Computed values

We ran PBEsol on ZnCdGaAl₃O₈ (space group R3m) and found that its lowest optical phonon at the zone centre (negative if imaginary) is 148.3 cm⁻¹.
When MgZnF₄ (space group Cmmm) (under +4.5% shear between [010] and [001]) is calculated with PBE, the energy relative to the unstrained cell is 3.109 meV/atom and the shear stress is 1.873 GPa.
When HfNb₃O₈ (space group Immm) (under biaxial strain of +1.2% in the (010) plane) is calculated with r2SCAN, the lattice constant a is 6.129 Å, the lattice constant b is 6.773 Å, the lattice constant c is 7.049 Å, the density is 6.642 g/cm³, the mean distance to the nearest neighbour is 2.033 Å and the shortest distance from O to its first shell of neighbours is 1.980 Å.
When Na₃LiNb₄O₁₂ (space group C2) (under biaxial strain of +1.5% in the (001) plane) is calculated with r2SCAN+D3(BJ)-ATM (remark: doubtful), the hole mass (harmonic mean over directions) is 2.949 m_e.